{"formula": "inverse Heusler Mn₂CoSb(110)", "case": "thickness t = 8.3 Å", "xc": "GGA-PBEsol", "remark": "doubtful", "surface energy [J/m2]": 1.62}
{"formula": "Ni₃In(100)", "sg": "#139", "case": "thickness t = 7.5 Å", "xc": "BEEF-vdW", "work function [eV]": 4.78}